rev-vdW-DF2 predicts that BH2OC(CH3)(CHC(CH3)(O)) adsorbed on Ru(10-15) has a longest O-C bond length within the adsorbate of 1.44 Å and a longest C-C bond length within the adsorbate of 1.52 Å.